Q: What does r²SCAN with HSE06 band edges give for Ge(111) covered by Li?
A: The electron barrier height is 0.457 eV and the hole barrier height is 0.195 eV.